Simulation summary

Formula, Space group, System, Theory, Remark, Result
InScO3, R3, "substitutional Ge on the In site (Ge_In) (site 1 of 2), site fraction 1/8", SCAN+rVV10, doubtful, total spin moment m_s of the cell 0.407 Bohr magnetons; maximum local spin moment 0.031 Bohr magnetons
VPd9Sn2, P4/mmm, "Si substituting for Sn, 1 in 4", MACE-MPA-0 (machine-learned potential), -, substitution energy E_sub 0.63 eV
HfPdGe, P31m, -, r2SCAN+SOC, -, DOS within ~0.4 eV of E_F 0.353 states/eV per atom
Cu3CaSi4O12, Im-3, -, GAM, -, formation energy per atom -1.61 eV/atom
Au4NiY5, P4/mmm, "(101) surface, 13.8 Å thick film", r2SCAN+rVV10, -, surface energy per unit area 1.42 J m⁻²
TiPdSi, P-62m, -, r²SCAN, -, DOS within ~0.4 eV of E_F 0.575 states/eV per atom
elpasolite TbNaCs2Cl6, -, -, HSE06, -, calculated energy separation between the highest filled and lowest empty states 6.210 eV; maximum local spin moment 5.890 Bohr magnetons
Zr5C2N3, I4/mmm, "neutral N-site vacancy (V_N) (site 2 of 2), 50-site supercell, all Δμ = 0 relative to the elemental phases", LDA, doubtful: it includes the strain energy of another functional's geometry, E_f 3.87 eV
MoAl2O6, P42/mnm, -, optB86b-vdW, -, calculated minimum direct band gap 0.968 eV
Zr2BTe, P63/mmc, -, rev-vdW-DF2, -, DOS within ~0.4 eV of E_F 0.454 states/eV per atom
SnW2S4Se2, P1, "substitutional Te on the S site (Te_S) (site 4 of 4), site fraction 1/16", HSE06, doubtful: it includes the strain energy of another functional's geometry, substitution energy E_sub 0.70 eV
Sc3RhZn8, Cm, "neutral Sc vacancy (next to 1 Rh, 3 Sc and 12 Zn), 36-atom cell", r2SCAN+SOC, -, DOS within ~0.4 eV of E_F 0.454 states/eV per atom
Ga3InBP5, R3m, "(11-20) surface, 7.6 Å thick film", PBEsol, -, surface energy per unit area 0.58 J m⁻²
TiZr2Hf2Se10, P3m1, "neutral antisite Zr on the Hf sublattice (Zr_Hf) (site 1 of 2), 45-site supercell, all Δμ = 0 relative to the elemental phases", rVV10, -, E_f -0.11 eV
Rh5W, Amm2, "(010) surface, 5.4 Å thick film", HSE06, -, DOS within ~0.2 eV of E_F 0.738 states/eV per atom
Lu4Ag3LiTe8, P-3m1, -, SCAN+rVV10, -, formation energy per atom -1.01 eV/atom
Po2Bi2Se, R-3m, "neutral Bi-site vacancy (V_Bi), calculated in a cell of 35 atoms", HSE06+D3(BJ), -, calculated largest eigenvalue gap in the neighborhood of the Fermi level 0.347 eV; maximum local spin moment 0.434 Bohr magnetons
Ni6RhW, I4/mmm, -, HSE06, doubtful: it includes the strain energy of another functional's geometry, formation energy per atom 0.01 eV/atom
CuPt2Co2, Imm2, "(110) surface, 4.3 Å thick film", HISS, doubtful: it includes the strain energy of another functional's geometry, surface energy per unit area 1.45 J m⁻²
Co4Ru3Ge2Si2, P3m1, "substitutional Pt on the Ru site (Pt_Ru) (7-fold site), site fraction 1/9", vdW-DF2, doubtful, total spin moment m_s of the cell 3.26 Bohr magnetons
InNiRuZr, F-43m, -, r²SCAN, -, DOS within ~0.4 eV of E_F 0.645 states/eV per atom
Hf3Te2, I4/mmm, "substitutional S on the Te site (S_Te), dopant: S, 10%", rVV10, -, DOS within ~0.4 eV of E_F 0.616 states/eV per atom
Ge3Si5, P-4m2, "neutral Si-on-Ge antisite (site 1 of 2), 32-atom cell", DD-RSH-CAM, -, calculated largest eigenvalue gap in the neighborhood of the Fermi level 0.959 eV; calculated energy separation between the highest filled and lowest empty states 0.959 eV
CaPdIn2, -, "(001) film, about 8 Å thick", r2SCAN-L, -, WF 3.83 eV
CaGe2P2, R-3m, -, rVV10, -, DOS within ~0.2 eV of E_F 0.060 states/eV per atom; Voigt–Reuss–Hill shear modulus 35.50 GPa; aggregate Young's modulus Y (VRH) 85.50 GPa; elastic modulus C11 117.8 GPa; elastic modulus C12 32.43 GPa; elastic modulus C13 24.69 GPa
Hf2CrIn, P4/mmm, "(110) surface, 11.5 Å film", PBEsol, -, magnetic moment 0.17 Bohr magnetons per atom
ZnLa2Ca, P4/mmm, -, r2SCAN+D3(BJ), -, DOS within ~0.4 eV of E_F 1.098 states/eV per atom
Pd9HfSc2, P4/mmm, "neutral Pd-site vacancy (V_Pd) (site 3 of 4), calculated in a cell of 24 atoms", r²SCAN, -, average outward relaxation of the first-neighbor shell around the defect -0.022 angstrom; largest displacement of a host atom 0.038 angstrom
Ti2Si, P-62m, "(10-10) surface, 17.7 Å thick film", r²SCAN, -, average nearest-neighbor distance 2.568 angstrom; geometric slab thickness excluding atomic radii 16.20 angstrom; minimum distance between any two atoms 2.478 angstrom
Ta2Ni3Ge, P63/mmc, -, HSE12, -, DOS within ~0.4 eV of E_F 0.785 states/eV per atom
Zr3N2, R3m, "(11-20) surface, 6.4 Å thick film", r2SCAN+SOC, -, WF 3.31 eV
Cs2Li2SiO4, P-1, -, MS-PBEl, -, calculated electronic band gap 4.67 eV